hydroxylated α-Al2O3(0001), with 15.3 bridging OH per nm², gain peak (mostly the O-H stretch of OH bonded to two Al) in the infrared difference spectrum (after less before, reacting groups only, field normal to the surface, 20 cm-1 line width) of the step O-SiMe3* + TiCl4 → O-TiCl3* + SiMe3Cl (earlier: SiMe3(NMe2) binds at O-H and loses NMe2 as HNMe2), 1.4 nm² cell by r2SCAN+rVV10 (remark: such values missed their lab check in r2SCAN+rVV10; the product may have lower forms) -> wave number (harmonic) 3834 cm⁻¹